Calculated properties

At the r2SCAN with spin–orbit coupling level, n-type conduction in Cd2GeSiAs4 in #82 (remark: The undoped crystal's own electrons and holes change the coefficient by 10 μV/K or more up to 10¹⁸ per cm³ at 900 K, and the second set's often at heavier doping and lower temperature too. Those values hang on the gap, and on giving electrons and holes the same relaxation time. r2SCAN usually makes a gap too narrow. HSE06 gives these bands a gap of 1.01 eV) shows a thermopower at 600 K for a doping level of 1e+18 cm⁻³ of -237 μV/K, a thermopower at 600 K for a doping level of 1e+19 cm⁻³ of -107 μV/K and a thermopower at 600 K for a doping level of 1e+20 cm⁻³ of -93 μV/K.